{"formula": "Zn5Al2S8", "sg": "I-4m2, #119", "xc": "r²SCAN", "mean Bader basin volume (Zn) [Å³]": 13.1, "mean Bader basin volume (Al) [Å³]": 5.3, "mean Bader basin volume (S) [Å³]": 28.1}